Calculated properties

orthorhombic MgCuP (space group Pnma)
functional: r²SCAN+rVV10
electron density-of-states effective mass: 0.56 m₀
minimum directional electron effective mass: 0.27 m₀
heaviest principal electron mass: 0.41 m₀
energy separation to the next conduction band at the CBM: 1.48 eV
hole density-of-states effective mass: 1.08 m₀
lowest hole effective mass in any crystal direction: 0.14 m₀

orthorhombic TiNb2Ge2 (space group Cmmm)
functional: DFT (r2SCAN)
ΔHf: -0.61 eV per atom

rhombohedral AuSbTe3 (space group R3m)
functional: r²SCAN with spin-orbit coupling
mean spin-splitting energy ⟨ΔE⟩ at EF (r²SCAN): 56 meV

dolomite-type BaTi(BO3)2 (space group R-3)
functional: hybrid DFT (HSE06)
computed band gap: 4.35 eV

tetragonal sodium tetrahydrogallate (space group I41/a)
functional: hybrid DFT (HSE06)
computed band gap: 4.90 eV

PbNbS2 (space group P63/mmc)
functional: r²SCAN, from the optical spectrum
free-carrier plasma energy: 4.47 eV

cubic disodium tungstate (space group Fd-3m)
functional: r²SCAN+rVV10
computed band gap: 5.71 eV

orthorhombic LiAl(CN2)2 (space group Pnnm)
functional: r²SCAN+D4
ε(0): 9.5